Calculated properties

| Formula | Case | Theory | Remark | V contribution to the conduction band minimum [%] | CB edge exchange splitting (minority spin minus majority spin) [eV] |
|---|---|---|---|---|---|
| InGaZnO4 (space group R3m) doped with 1.4×10²¹ cm⁻³ V on 11.1% of the Ga sites | crystal with separate Ga and Zn layers, neutral dopants in a periodic supercell, undoped r2SCAN lattice parameters, Cs site symmetry, without SOC | TASK on r²SCAN geometries | not checked against measurements; another form is close in energy, and other methods may prefer it | 0.7 | 0.025 |
| 3C-SiC:V (F-43m, [V] = 1.5×10²¹ cm⁻³, 3.12% of Si sites) | neutral dopant in a -42m configuration, repeated periodically, cell clamped at the dopant-free r2SCAN lattice, SO coupling ignored | r²SCAN | not checked against measurements; another form is close in energy, and other methods may prefer it | 8.2 | 0.021 |